| Crystal | Case | Theory | Remark | Decadic logarithm of the rate of passage over the barrier (s⁻¹ per empty site) starting from gas at 1 Torr and 100 °C | Decadic logarithm of the rate of passage over the barrier (s⁻¹ per empty site) starting from gas at 1 Torr and 200 °C | Decadic logarithm of the rate of passage over the barrier (s⁻¹ per empty site) starting from gas at 1 Torr and 300 °C | Decadic logarithm of the rate of passage over the barrier (s⁻¹ per empty site) starting from gas at 1 Torr and 400 °C |
|---|---|---|---|---|---|---|---|
| α-cristobalite SiO2(101) surface with 4.9 single silanol groups/nm² | reaction O-SiH2(NEt2)* + H2 → O-SiH3* + HNEt2 (co-reactant's ligand exchange; following O-H* + SiH2(NEt2)2 → O-SiH2(NEt2)* + HNEt2; the grafted Si is bonded to one O of the surface), cell area 1.63 nm² | transition-state theory on HSE06-D3(BJ)//r2SCAN+rVV10 with a ωB97M-V cluster correction | r2SCAN+rVV10 missed its lab check on barriers; a lower path may exist | -22.7 | -17.1 | -13.5 | -10.9 |